DFT results

## Hg3(AsO4)I (R3)
an optimally tuned hybrid (PBE-based) results
tuned short-range exact-exchange mixing parameter: 29.7 %
mean-square spread of the Wannier orbital chosen for optimal tuning: 2.75 Å²

## Mn4Co2NiPd (P4/mmm)
r2SCAN meta-GGA results
atomic volume: 12.7 Å³/atom

## thortveitite (Sc2Si2O7) (C2/m)
r2SCAN meta-GGA results
formation energy from the elements: -3.44 eV per atom

## Li3Co5O10 (C2/m)
r2SCAN meta-GGA results
atomic volume: 8.9 Å³/atom

## Li7NiN2 (R-3m)
r2SCAN meta-GGA results
magnetic moment per atom: 0.10 μB per atom

## (CNCl)(CCl4) (P21/m)
r2SCAN meta-GGA results
formation energy from the elements: -0.01 eV per atom

## Tl4SiS4 (Cc)
an optimally tuned hybrid (PBE-based) results
tuned short-range exact-exchange mixing parameter: 24.9 %
mean-square spread of the Wannier orbital chosen for optimal tuning: 2.45 Å²

## Fr2KYCl6 (P-3m1)
r2SCAN0 results
calculated energy gap: 7.21 eV